Simulation summary

[HSE06//r2SCAN+rVV10] rearranged form of fluorinated α-Al2O3(1-102), with terminal F and bridging F, after replacing 2.5 O per nm² by 2 F each, reaction O(surface) + 2 HF(g) → 2 F(surface) + H2O(g), lateral cell area of 1.22 nm² (remark: not checked against measurements; a rebuilt layer, which a real surface needn't reach): mean differential reaction energy over the range from zero to this coverage = -1.57 eV, average reaction energy from 1.6 per nm² to this coverage = -1.50 eV
[r2SCAN+rVV10] Ge(100)-(2×1) with one OH and one H on each dimer, all OH on the same side of the dimer row, after replacing 2.3 OH per nm² by F, reaction OH(surface) + 1/2 F2(g) → F(surface) + 1/2 O2(g) + 1/2 H2(g), lateral cell area of 1.28 nm² (remark: this method missed its lab check on metals): mean differential reaction energy over the range from zero to this coverage = -0.61 eV
[HSE06//r2SCAN+rVV10] rearranged form of hydroxylated tetragonal SrTiO3(001), SrO-ended, with OH that bridge two Sr and lattice OH, after replacing 6.6 OH per nm² by Br, reaction OH(surface) + HBr(g) → Br(surface) + H2O(g), 1.21 nm² cell (remark: not checked against measurements; a rebuilt layer, which a real surface needn't reach): mean differential reaction energy over the range from zero to this coverage = -0.74 eV, average reaction energy from 5.0 per nm² to this coverage = -0.37 eV
[r2SCAN+rVV10] H adsorbed on clean GaN(10-10), coverage 18.3 nm⁻², reaction H(g) → H(surface), lateral cell area of 0.99 nm² (remark: not checked against measurements; a rebuilt layer, which a real surface needn't reach): mean differential reaction energy over the range from zero to this coverage = -2.91 eV
[rev-vdW-DF2//r2SCAN+rVV10] Si(110), with one H on each top Si atom, after replacing 2.4 H per nm² by I, reaction H(surface) + 1/2 I2(g) → I(surface) + 1/2 H2(g), 1.25 nm² cell (remark: r2SCAN+rVV10 missed its lab check on metals): mean differential reaction energy over the range from zero to this coverage = -0.89 eV
[rev-vdW-DF2//r2SCAN+rVV10] S-covered Ru(10-10) at a coverage of 8.7 S atoms/nm², starting from the clean surface, reaction S(g) → S(surface), lateral cell area of 0.92 nm² (remark: r2SCAN+rVV10 missed its lab check; r2SCAN+rVV10's magnetism here may be an artefact): mean differential reaction energy over the range from zero to this coverage = -5.78 eV